At the DFT-r2SCAN level, a Ga atom (with a share of the trapped electrons; neighbours O at 1.88, 1.90 and 1.92 Å; nearest metal In at 2.58 Å; 1.55 Å from the defect) at an O vacancy holding one H (charge -1; as H on metal; the missing O was bonded to 1 In and 3 Zn; nearest metals Ga at 1.5 Å, In at 1.8 Å, Zn at 2.5 Å, Zn at 2.6 Å and Zn at 3.3 Å) in a-In–Ga–Zn–O with cation ratio In:Ga:Zn = 1:1:4 (remark: such values missed their lab check; a learned potential made the glass; metals trap two of the electrons, and in HSE06 such forms are almost never as stable as charge +1) shows a C_Q (e²qQ/h) of ⁷¹Ga of -21.9 MHz and an asymmetry ηQ of the quadrupole coupling tensor of 0.71.
At the B2GP-PLYP-D3(BJ)//ωB97X-D3(BJ) level, electron-impact ion-pair formation from gas-phase NiI(NH₂) yielding NiI⁺ and NH₂⁻ (remark: not checked against measurements; a ground state's spin is unsure; an electronic state is unsure) shows a 0 K thermochemical threshold energy of 10.96 eV.
At the r²SCAN with spin–orbit coupling + Boltzmann transport with a constant mean free path level, hexagonal Sc₅Pt₉Si₇ in P6̄ (r2SCAN structure) (remark: the same calculation in r2SCAN missed its lab check; so anisotropic that a polycrystal's value can lie far from the mean) shows an ordinary low-field Hall coefficient RH for B ∥ a at 295 K (negative for electrons) of 29.8 ×10⁻¹⁰ m³/C, an initial slope dρ_H/dB of the ordinary Hall resistivity at 295 K for B ∥ c (negative if electron-like) of -25.5 ×10⁻¹⁰ m³/C and an ordinary Hall effect (OHE) coefficient averaged over orientations at 295 K (weak field, negative for electrons) of 11.4 ×10⁻¹⁰ m³/C.
According to DFT-HSE06, Ce on C's site in C in Fd-3m (neutral) (remark: from a small supercell, whose images affect the defect strongly) has an on-site IFC of Ce (isotropic) of 35.0 eV/Å².
At the RPBE//r²SCAN+rVV10 level, the reaction H2O(g) → O(surface) + H2(g) on 4H-SiC(0001), with one H on each top Si atom, after adsorbing 24.4 O per nm² (0.98 nm² cell) (remark: r2SCAN+rVV10 missed its lab check on metals; a rebuilt layer, which a real surface needn't reach; on the hexagonally stacked one of this polytype's two terraces) shows a mean differential reaction energy over the range from zero to this coverage of -0.86 eV.
According to CCSD(T)//PBE0-D3(BJ), the gas-phase reaction SiF3(acac) → SiF3 + acac (acac: acetylacetonato) (remark: not checked against measurements) has a bond strength as the dissociation enthalpy at T = 298 K of 461.1 kJ mol⁻¹.
According to DFT-HSE06, V_O with added F near the a-HfO₂/a-Al₂O₃ interface (0.1 Å into the amorphous Al2O3 from interface 1) (remark: one site in one model; shallow levels aren't counted) has a lowest-formation-energy charge state across the whole amorphous HfO₂ band gap of 1 e.
At the LAK level, hexagonal YZnGe in P6₃/mmc (r2SCAN structure) shows a G/A (ballistic) across (0001) of 0.135 ×10¹⁵ S/m², a G/A (ballistic) across (101̄0) of 0.204 ×10¹⁵ S/m², a G/A (ballistic) across (112̄0) of 0.203 ×10¹⁵ S/m² and a G/A (ballistic) across (101̄1) of 0.204 ×10¹⁵ S/m².
At the r²SCAN-D4//ωB97X-D3(BJ) level, gaseous AlH2Br (name: bromodihydridoaluminium) shows an AIE of 10.17 eV.
According to DFT-r2SCAN, a Si atom (bonded to 3 O at 1.66 to 1.67 Å and 1 Mo at 2.62 Å; 2.1 Å into the amorphous SiO2 from the electrode's outer plane) in a stack of a-SiO₂ between two Mo(110) contacts (1.8 extra O/nm²) (remark: one small model of the interface; the stack has a lower, rebuilt form) has a ground-state net Bader charge on the silicon atom of 2.21 e and an on-site electron population difference, core-hole state minus ground state, in bands within ~1 eV of EF of 0.03.
According to DFT-r2SCAN, V_O defect in amorphous Ga-Zn oxide, Ga/Zn = 5/1 (remark: a learned potential made the glass; not checked against measurements) has a site-to-site standard deviation of the minimum single-hop vacancy migration barrier, q = +2 of 0.41 eV.
At the ωB97M-V//PBE0-D3(BJ) level, the gas-phase reaction Ta((CH3)3CN)(N(CH3)2)3 → Ta(CH3C(CH3)N)(N(CH3)2)3 + CH3 (remark: not checked against measurements) shows a ΔHr(T = 298 K) of 309.2 kJ mol⁻¹.
At the dielectric-dependent range-separated hybrid r²SCAN level, yttrium adatom on free-standing monolayer hexagonal BN (remark: a further charge may be stable) shows a stable charge state at midgap Fermi level of 1 e, a highest thermodynamically stable charge state of 2 e and a lower limit of the stable charge-state range of -1 e.
At the r²SCAN+rVV10//rev-vdW-DF2 level, the cubic IrAl(210) surface in Pm3̄m (outer planes as cut: Al/Ir/Al/Ir at depths of 0.0/0.7/1.3/2.0 Å) (remark: not checked against measurements) shows a specific surface energy (at mid-range chemical potentials) of 2.4 J m-2.
According to B3LYP-D4/C-PCM, the first transition state in the aqueous oxidation of the Si-Si bond of Si(SiH3)2F-SiH3 (a cluster model of silicon) by H2O2 (3 further explicit waters, etchant at 1 mol/L, multistep oxidation; at this point: Si-O forms and H transfer) has a Si–Si distance to the leaving group of 2.358 angstrom, a magnitude of the unstable-mode frequency of 378 1/cm, a length of the forming Si–O bond of 2.018 angstrom and an angle between the forming bond and the leaving-group bond of 85 deg.
At the DFT-r2SCAN level, a stack of Al2O3 on In-terminated InAs(001) (interface 1, the upper cation-terminated (001) face of InAs against Al2O3) (remark: one small model of the interface; the same calculation in HSE06 missed its lab check) shows a valence band offset, E_VBM(InAs) − E_VBM(a-Al₂O₃) of 1.73 eV and a conduction band offset (CBO) of amorphous Al₂O₃ relative to InAs, positive if the amorphous Al₂O₃ CBM is higher of 2.66 eV.
At the r²SCAN with HSE06 band edges level, a P-on-O substitution in monoclinic HfZrO₄ in P2₁ (an ordered alloy, on the 2a site with 2 Zr + 1 Hf + 1 O neighbours at a mean 2.21 Å, in the growth that favours it most, with chemical potentials relative to the elements of 0 eV for P and -3.99 eV for O) (remark: not checked against measurements) shows a formation energy E_f of the defect with charge +3 for a Fermi level at the top of the valence band of -4.31 eV, a formation energy E_f of the defect with charge +2 for a Fermi level at the top of the valence band of -1.19 eV, a formation energy E_f of the defect with charge +1 for a Fermi level at the top of the valence band of 1.20 eV, a formation energy E_f of the defect with charge 0 for a Fermi level at the top of the valence band of 4.51 eV, a formation energy E_f of the defect with charge -1 for a Fermi level at the top of the valence band of 7.62 eV and a formation energy with the Fermi level at midgap of 4.06 eV.
According to PBE0-D3(BJ), the gas-phase reaction BiH2(OSiMe3) → BiH2 + OSiMe3 has an initial-state Bi-O bond length for the ligand that is lost of 2.057 angstrom, a Wiberg-Mayer bond order to the leaving group (total) of 0.74, a relaxed force constant of the bond that breaks of 276 N/m, a QTAIM charge of the leaving ligand in the reactant of -0.62 e and a De (frozen fragment geometries) of 307 kJ mol⁻¹.
According to r²SCAN ΔSCF on r²SCAN+rVV10 geometries, a surface Ru atom (bonded to H, 6 Al and 4 Ru, and to 2 C of the adsorbate; 0.2 Å above the adsorbate-free surface's top heavy atom; one of 2 alike) beside reacted GaEt3 (split into C2H5Ga (on Al and Ru) and 2 × C2H5 (on Ru)) on bare RuAl (110) substrate (coverage 1.00 per nm²) (remark: its lab check passed, but had no case like this; other products may be lower) has a XPS chemical shift of Ru 3d5/2 from the substrate component of 0.48 eV, a ΔBE_initial(Ru 3d5/2) vs. substrate peak of 0.50 eV and a final-state term of ΔEB(Ru 3d5/2) relative to the substrate peak of -0.02 eV.
According to HSE06 on r²SCAN+rVV10 geometries, perovskite SrTiO3 ((111) film clamped to the lattice of CaRuO3, space group P-1) (remark: not checked against measurements) has a calculated E_gap of 3.5 eV.
At the r²SCAN with a full core hole level, an O atom (neighbours Ga at 1.81 Å (which has 4 O), Zn at 1.93 Å (5 O), Zn at 2.00 Å (4 O)) in a-In–Ga–Zn–O with cation ratio In:Ga:Zn = 1:1:2 (defect-free, quenched sample 3, 1 eV broadening, energy scale calibrated to ZnO's measured peak) (remark: such values missed their lab check; a learned potential made the glass) shows a rising-edge energy at 0.25 Mb in the O K-edge absorption spectrum of 532.14 eV, a normalized first moment of the O K-edge XAS spectrum over 528–548 eV of 538.36 eV, an O K-edge XAS peak position (1st of 2 peaks) of 535.6 eV and an O K-edge XAS peak position (peak 2 of 2) of 541.1 eV.
At the r²SCAN-D4/SMD//B3LYP-D4 level, Si–C bond cleavage by aqueous HF₂⁻ in the low-k organosilicate cluster model SiF₃-CH₃ (2 further explicit waters, etchant at 1 mol/L, associative path) (remark: this method missed its lab check; in ωB97M-V/SMD it lies below a neighboring minimum, so is no barrier from that side) shows a Gibbs free energy ΔG at 25 °C of the second transition state, in which the Si–F bond forms and hydrogen is transferred, referenced to infinitely separated reactants of 33.5 kJ mol⁻¹.
At the RPBE + a Boltzmann size-effect model level, NiSi in Pmmn (averaged over orientations, single crystal with fully diffuse surfaces, with the a axis shorter than b) (remark: not checked against measurements; its bulk resistivity comes from a calculation that missed its lab check) shows a resistivity at 295 K for a film thickness of 5 nm of 23.5 μΩ·cm, a resistivity at 295 K for a film thickness of 10 nm of 17.4 μΩ·cm, a resistivity at 295 K for a film thickness of 20 nm of 14.0 μΩ·cm and a resistivity at 295 K for a film thickness of 50 nm of 12.0 μΩ·cm.
According to ωB97M-V//ωB97X-D3(BJ), the gas-phase dissociative electron attachment e⁻ + AlMe(NMe2)2 → Al(NMe2)2⁻ + CH3 (remark: not checked against measurements) has a 0 K thermochemical threshold energy of 2.46 eV.